Simulation summary

compound & theory & result \\
\hline
oxygen on the (110) face of tungsten & BEEF-vdW (VASP, free layers: 2, k points: 12, layers: 4) & O adsorption energy at 1/4 ML -4.00 eV; change in work function at 1/4 ML 0.03 eV \\
oxygen on a monolayer of Ru on Au(111) & r2SCAN (our DFT code, four layers) & O adsorption energy at 1/4 ML -4.20 eV; O adsorption energy from 1/4 to 1/2 ML -3.42 eV \\
adsorbed oxygen on a single-layer Ta skin on Nb(110) & BEEF-vdW (VASP) & O adsorption energy at 1/4 ML -4.88 eV; O adsorption energy from 1/4 to 1/2 ML -4.68 eV; O adsorption energy from 1/2 to 1 ML -3.77 eV \\
O on Ir(111) under +6.5% strain & HSE06 (VASP, free layers: 2, layers: 4) & O adsorption energy at 1/4 ML -2.48 eV; change in work function at 1/4 ML 0.32 eV \\
O on Ru(0001) under +1% strain & the mean of r2SCAN and BEEF-vdW & O adsorption energy at 1/4 ML -2.93 eV; O adsorption energy from 1/4 to 1/2 ML -2.29 eV; O adsorption energy from 1/2 to 1 ML -1.75 eV; change in work function at 1/4 ML 0.25 eV; upright O vibration at 1/4 ML 466 cm⁻¹; energy of swapping the top two layers under oxygen 0.00 eV/atom \\
oxygen on a monolayer of Tc on Ir on Mo(110) at -3% strain & the mean of r2SCAN and BEEF-vdW & O adsorption energy at 1/4 ML -5.84 eV; O adsorption energy from 1/4 to 1/2 ML -3.05 eV; O adsorption energy from 1/2 to 1 ML -2.36 eV; change in work function at 1/4 ML -0.03 eV; upright O vibration at 1/4 ML 487 cm⁻¹; energy of swapping the top two layers under oxygen 0.61 eV/atom \\
O on Pt(111) under -1% strain & HSE06 (VASP) & O adsorption energy at 1/4 ML -0.94 eV; change in work function at 1/4 ML 0.18 eV \\
adsorbed oxygen on a single-layer Al skin on Mo(110) & the mean of r2SCAN and BEEF-vdW & O adsorption energy at 1/4 ML -4.44 eV; O adsorption energy from 1/4 to 1/2 ML -4.38 eV; O adsorption energy from 1/2 to 1 ML -4.94 eV; change in work function at 1/4 ML 0.06 eV; upright O vibration at 1/4 ML 449 cm⁻¹; energy of swapping the top two layers under oxygen 0.79 eV/atom \\
O on Co(0001) under -4.5% strain & r2SCAN (VASP, free layers: 2, k points: 12, layers: 4) & O adsorption energy at 1/4 ML -2.51 eV; O adsorption energy from 1/4 to 1/2 ML -1.40 eV \\
oxygen on a monolayer of Pd on Ru(0001) at +3% strain & r2SCAN (VASP, four layers) & O adsorption energy at 1/4 ML -0.98 eV \\
adsorbed oxygen on a single-layer W skin on Os(0001) & the mean of r2SCAN and BEEF-vdW & O adsorption energy at 1/4 ML -4.19 eV; O adsorption energy from 1/4 to 1/2 ML -4.27 eV; O adsorption energy from 1/2 to 1 ML -3.83 eV; change in work function at 1/4 ML -0.24 eV; upright O vibration at 1/4 ML 544 cm⁻¹; energy of swapping the top two layers under oxygen 0.63 eV/atom \\
oxygen on a monolayer of W on Pt(111) at +3% strain & the mean of r2SCAN and BEEF-vdW & O adsorption energy at 1/4 ML -4.38 eV; upright O vibration at 1/4 ML 504 cm⁻¹; energy of swapping the top two layers under oxygen 0.85 eV/atom \\
oxygen on a monolayer of Ir on Ru on Ir(111) at +1% strain & HSE06 (VASP, free layers: 2, layers: 4) & O adsorption energy at 1/4 ML -1.39 eV; change in work function at 1/4 ML 0.35 eV \\
O adsorbed on monolayer Rh on Cu(111) under +3.6% strain & BEEF-vdW (VASP, free layers: 2, k points: 12, layers: 4) & O adsorption energy at 1/4 ML -1.96 eV; upright O vibration at 1/4 ML 505 cm⁻¹ \\
oxygen on a monolayer of Ag on Au on Ag(111) at +2% strain & PET-MAD (a learned potential) & O adsorption energy at 1/4 ML -1.51 eV; O adsorption energy from 1/4 to 1/2 ML -0.35 eV; O adsorption energy from 1/2 to 1 ML 0.95 eV; upright O vibration at 1/4 ML 351 cm⁻¹ \\
O adsorbed on an Al/W/Al(111) sandwich structure strained by +2% & the mean of r2SCAN and BEEF-vdW & O adsorption energy at 1/4 ML -4.24 eV; change in work function at 1/4 ML -0.03 eV; energy of swapping the top two layers under oxygen 0.99 eV/atom \\